* pristine p(2×2)-reconstructed Si(100) with buckled dimers, Si atom (in I2Si; bonded to 2 I, and to Si of the surface) of reacted SiI4 (split into I2Si (on Si) and 2 × I (on Si)), coverage 0.85 × 10¹⁴ cm⁻²: r2SCAN ΔSCF on r2SCAN+rVV10 geometries (remark: not checked against measurements; other products may be lower) core-level Si 2p3/2 binding-energy shift (relative to Si bonded to 4 I in gaseous SiI4) -3.13 eV, initial-state part of the Si 2p3/2 shift (relative to Si bonded to 4 I in gaseous SiI4) -1.46 eV, final-state (screening) part of the Si 2p3/2 shift (relative to Si bonded to 4 I in gaseous SiI4) -1.67 eV
* α-cristobalite SiO2(101) with 4.9 Q³ silanols/nm², Si atom (in F2Si; bonded to 2 F, and to O and Si of the surface) of reacted SiF2 (turned into F2HOSi (with OH from the slab, on Si)), coverage 0.61 × 10¹⁴ cm⁻²: HSE06 ΔSCF on r2SCAN+rVV10 geometries (remark: not checked against measurements; other products may be lower) core-level Si 2p3/2 binding-energy shift (relative to Si bonded to 2 F in gaseous SiF2) -1.64 eV
* Si0.5Ge0.5(100)-(2×1):H with one H per dimer atom, Si atom (in SiH2; bonded to 2 H, and to Si and Ge of the surface) of reacted SiH2 (inserted into a surface Ge-Si bond), coverage 0.82 × 10¹⁴ cm⁻²: r2SCAN ΔSCF on r2SCAN+rVV10 geometries (remark: not checked against measurements; one random arrangement of the alloy; other products may be lower) core-level Si 2p3/2 binding-energy shift (relative to Si bonded to 2 H in gaseous SiH2) -3.83 eV, initial-state part of the Si 2p3/2 shift (relative to Si bonded to 2 H in gaseous SiH2) -0.43 eV, final-state (screening) part of the Si 2p3/2 shift (relative to Si bonded to 2 H in gaseous SiH2) -3.40 eV
* Ir(111) with a quarter monolayer of O adsorbed at fcc hollows in a (2×2) pattern, Si atom (in H4NSi3; bonded to H and N, and to 2 Ir of the surface) of reacted trisilylamine (split into H4NSi3 (on Ir and O) and 5 × H (on Ir)), coverage 0.98 × 10¹⁴ cm⁻²: RPBE ΔSCF on r2SCAN+rVV10 geometries (remark: not checked against measurements; other products may be lower) core-level Si 2p3/2 binding-energy shift (relative to Si bonded to 3 H and N in gaseous SiH3(NSi2H6), after adding the adsorbate-free surface's work function) -1.09 eV
* a-Al2O3 (7.2 F/nm²), Si atom (bonded to 3 H and N) of intact adsorbed SiH3(NiPr2), coverage 0.90 × 10¹⁴ cm⁻²: r2SCAN ΔSCF on r2SCAN+rVV10 geometries (remark: not checked against measurements; one small patch, and a learned potential made the glass; the surface is metastable, as it has a lower form; a bond of the surface opens) core-level Si 2p3/2 binding-energy shift (relative to Si bonded to 3 H and N in gaseous SiH3(NiPr2)) 1.38 eV, initial-state part of the Si 2p3/2 shift (relative to Si bonded to 3 H and N in gaseous SiH3(NiPr2)) 2.25 eV, final-state (screening) part of the Si 2p3/2 shift (relative to Si bonded to 3 H and N in gaseous SiH3(NiPr2)) -0.87 eV
* bare RuAl (110) substrate, Si atom (bonded to N and 3 C) of intact adsorbed SiMe3(NMe2), coverage 1.00 × 10¹⁴ cm⁻²: PBEsol ΔSCF on r2SCAN+rVV10 geometries (remark: not checked against measurements; the hole is probably overscreened in this small cell) core-level Si 2p3/2 binding-energy shift (relative to Si bonded to N and 3 C in gaseous SiMe3(NMe2), after adding the adsorbate-free surface's work function) 0.01 eV
* bare Ru(0001), Si atom (in C4H12N2Si; bonded to 2 N, and to 2 Ru of the surface) of reacted SiH2(NMe2)2 (split into C4H13N2Si (on Ru) and H (on Ru)), coverage 0.99 per nm²: PBEsol ΔSCF on r2SCAN+rVV10 geometries (remark: not checked against measurements; other products may be lower) core-level Si 2p3/2 binding-energy shift (relative to Si bonded to 2 H and 2 N in gaseous SiH2(NMe2)2, after adding the adsorbate-free surface's work function) -1.00 eV
* bare (110)-oriented tungsten surface, Si atom (bonded to 3 C and Cl) of intact adsorbed SiMe3Cl, coverage 0.88 × 10¹⁴ cm⁻²: PBEsol ΔSCF on r2SCAN+rVV10 geometries (remark: not checked against measurements; at best metastable, as a reacted form is lower; a charge-transfer final state, so the main line may lie higher) core-level Si 2p3/2 binding-energy shift (relative to Si bonded to 3 C and Cl in gaseous SiMe3Cl, after adding the adsorbate-free surface's work function) -0.69 eV
* bare, unpassivated (-111) surface of the monoclinic polymorph of ZrO2, Si atom (in ClH2Si; bonded to 2 H and Cl, and to O of the surface) of reacted SiH2Cl2 (split into ClH2Si (on O and Zr) and Cl (on Zr)), coverage 0.75 × 10¹⁴ cm⁻²: HSE06 ΔSCF on r2SCAN+rVV10 geometries (remark: not checked against measurements; other products may be lower) core-level Si 2p3/2 binding-energy shift (relative to Si bonded to 2 H and 2 Cl in gaseous SiH2Cl2) -1.53 eV
* bare (110)-oriented molybdenum surface, Si atom (in ClSi; bonded to Cl, and to 4 Mo of the surface; one of 2 alike) of reacted Si2Cl6 (split into 2 × ClSi (on Mo) and 4 × Cl (on Mo)), coverage 0.89 × 10¹⁴ cm⁻²: RPBE ΔSCF on r2SCAN+rVV10 geometries (remark: not checked against measurements; other products may be lower) core-level Si 2p3/2 binding-energy shift (relative to Si bonded to 3 Cl and Si in gaseous Si2Cl6, after adding the adsorbate-free surface's work function) -5.03 eV
* amorphous HfO2 with a surface OH density of 6.7 nm⁻², Si atom (in Cl3Si; bonded to 3 Cl, and to O of the surface) of reacted SiCl4 (split into Cl3Si (on O) and Cl (on Hf)), coverage 0.84 × 10¹⁴ cm⁻²: HSE06 ΔSCF on r2SCAN+rVV10 geometries (remark: not checked against measurements; one small patch, and a learned potential made the glass; other products may be lower) core-level Si 2p3/2 binding-energy shift (relative to Si bonded to 4 Cl in gaseous SiCl4) -2.16 eV
* (111)-oriented CoSi2 with a bare surface ending in the atomic planes Si, Co, Si, Si atom (bonded to 2 F, and to Co and Si of the surface) of intact adsorbed SiF2, coverage 0.91 × 10¹⁴ cm⁻²: PBEsol ΔSCF on r2SCAN+rVV10 geometries (remark: not checked against measurements) core-level Si 2p3/2 binding-energy shift (relative to Si bonded to 2 F in gaseous SiF2, after adding the adsorbate-free surface's work function) -3.85 eV
* NH2/NH-terminated β-Si3N4(0001) with 6.0 NH2 nm⁻² and 6.0 NH nm⁻², Si atom (in C6H15O3Si; bonded to 3 O, and to N of the surface) of the adsorbed product of the step N-H* + Si(OEt)4 → N-Si(OEt)3* + EtOH, coverage 0.67 × 10¹⁴ cm⁻²: r2SCAN ΔSCF on r2SCAN+rVV10 geometries (remark: not checked against measurements; the product may have lower forms) core-level Si 2p3/2 binding-energy shift (relative to Si bonded to 4 O in gaseous Si(OEt)4) -1.43 eV, initial-state part of the Si 2p3/2 shift (relative to Si bonded to 4 O in gaseous Si(OEt)4) -0.40 eV, final-state (screening) part of the Si 2p3/2 shift (relative to Si bonded to 4 O in gaseous Si(OEt)4) -1.03 eV
* pristine p(2×2)-reconstructed Ge(100) with buckled dimers, Si atom (in H8NSi3; bonded to 3 H and N; Si-N 1.75 Å) of reacted trisilylamine (split into H8NSi3 (on Ge) and H (on Ge)), coverage 0.78 × 10¹⁴ cm⁻²: PBEsol ΔSCF on r2SCAN+rVV10 geometries (remark: not checked against measurements; other products may be lower) core-level Si 2p3/2 binding-energy shift (relative to Si bonded to 3 H and N in gaseous SiH3(NSi2H6)) -1.15 eV
* clean surface of InGaZnO4 in the amorphous phase, Si atom (in C6H16NSi; bonded to 2 H and N, and to O of the surface) of reacted SiH3(NiPr2) (split into C6H16NSi (on Ga and O) and H (on Zn)), coverage 0.86 × 10¹⁴ cm⁻²: PBEsol ΔSCF on r2SCAN+rVV10 geometries (remark: not checked against measurements; one small patch, and a learned potential made the glass; other products may be lower) core-level Si 2p3/2 binding-energy shift (relative to Si bonded to 3 H and N in gaseous SiH3(NiPr2)) 1.09 eV
* bare (111)-oriented rhodium surface, Si atom (in Cl3Si; bonded to 3 Cl, and to Rh of the surface) of reacted SiCl4 (split into Cl3Si (on Rh) and Cl (on Rh)), coverage 1.01 × 10¹⁴ cm⁻²: PBEsol ΔSCF on r2SCAN+rVV10 geometries (remark: not checked against measurements; other products may be lower) core-level Si 2p3/2 binding-energy shift (relative to Si bonded to 4 Cl in gaseous SiCl4, after adding the adsorbate-free surface's work function) -3.32 eV